Formula, Space group, Case, Theory, Remark, Result
WAs, "P4/nmm, no. 129", -, r²SCAN, -, average DOS within approximately ±0.2 eV of the Fermi level 0.459 states/eV per atom; average v_F 6.150 10⁵ m/s
Ba2PdCu, "R3m, no. 160", -, HSE06, -, average DOS within approximately ±0.2 eV of the Fermi level 0.732 states/eV per atom; average v_F 4.269 10⁵ m/s
Mg5Zn, "R32, no. 155", -, HSE06, -, average DOS within approximately ±0.2 eV of the Fermi level 0.306 states/eV per atom
NbRuCu2, "P4/mmm, no. 123", -, PBEsol, -, average DOS within approximately ±0.2 eV of the Fermi level 0.734 states/eV per atom; average v_F 3.373 10⁵ m/s; polycrystalline shear modulus in the Voigt-Reuss-Hill approximation 62.95 GPa; Hill-averaged Young's modulus 172.0 GPa; elastic stiffness c11 288.9 GPa; elastic stiffness c12 211.7 GPa
HfNb2Si2C5, "R3m, no. 160", -, r²SCAN+SOC, -, average DOS within approximately ±0.2 eV of the Fermi level 0.345 states/eV per atom
CdAuSn, "F-43m, no. 216", at the lattice parameters of AgAuSn, revTPSS, -, average DOS within approximately ±0.2 eV of the Fermi level 0.290 states/eV per atom; average v_F 11.75 10⁵ m/s
ordered TaVGe0.5Si0.5, "P4mm, no. 99", -, AM05, -, average DOS within approximately ±0.2 eV of the Fermi level 0.536 states/eV per atom
MoVB4, "P6/mmm, no. 191", -, HSEsol+SOC, -, average DOS within approximately ±0.2 eV of the Fermi level 0.298 states/eV per atom
V2AgPd5, I4/mmm, -, vdW-DF2, not the ground state, average DOS within approximately ±0.2 eV of the Fermi level 1.135 states/eV per atom; spin polarization near E_F 81.82 %; largest on-site spin moment 1.833 μB
YNiHgGe2, "I-4m2, no. 119", at the lattice parameters of YNiHgSi2, optB86b-vdW, -, average DOS within approximately ±0.2 eV of the Fermi level 0.245 states/eV per atom
AgMgSn, "I4mm, no. 107", -, PBEsol, doubtful, average DOS within approximately ±0.2 eV of the Fermi level 0.365 states/eV per atom; average v_F 10.45 10⁵ m/s
ScTiW4, "F-43m, no. 216", -, LDA (VWN), -, average DOS within approximately ±0.2 eV of the Fermi level 0.745 states/eV per atom
ScCo2Si2, I4/mmm, -, SCAN, -, average DOS within approximately ±0.2 eV of the Fermi level 0.391 states/eV per atom
Zr2AuB2, Cmmm, on the lattice of Ti2AuB2, HSE06, -, average DOS within approximately ±0.2 eV of the Fermi level 0.263 states/eV per atom
SrLiO2, "P4/mmm, no. 123", at the lattice parameters of SrAgO2, AM05, -, "average DOS within approximately ±0.2 eV of the Fermi level 1.239 states/eV per atom; average v_F 1.781 10⁵ m/s; ħω_p (directional average) 3.151 eV; basal-plane Drude plasma energy ħω_p 3.732 eV; product of resistivity and electron mean free path, averaged over directions 10.95 10⁻¹⁶ Ω m²; resistivity–mean free path product in the basal plane 8.128 10⁻¹⁶ Ω m²"
Zr3IrAu2Zn3, "P-62m, no. 189", at the lattice parameters of Zr3IrNi2Zn3, r²SCAN, -, average DOS within approximately ±0.2 eV of the Fermi level 0.603 states/eV per atom